First-principles data

r2SCAN run on MnRhGa2 (P4/mmm, no. 123) finished: avg. Bader vol. (Mn) = 12.8 Å³, avg. Bader vol. (Rh) = 16.3 Å³, avg. Bader vol. (Ga) = 13.0 Å³
HSE06 run on Nd4PmTm3Se8 (R-3m, no. 166) (remark: 4f levels left out) finished: calculated bandgap energy = 0.00 eV
HSE06 run on Mn2ScTaO6 (P21/c, no. 14) finished: largest sphere-integrated Mn moment magnitude = 4.20 Bohr magnetons
r2SCAN+rVV10 run on AgInCl4 (P-42c) finished: Ag 4d orbital occupancy per atom = 9.9, barycentre of the filled part of the Ag 4d band referenced to the valence band edge Ev = -1.36 eV, In 5s orbital occupancy per atom = 0.8, barycentre of the filled part of the In 5s band referenced to the valence band edge Ev = -6.90 eV, In 5p orbital occupancy per atom = 1.3, Cl 3p orbital occupancy per atom = 5.4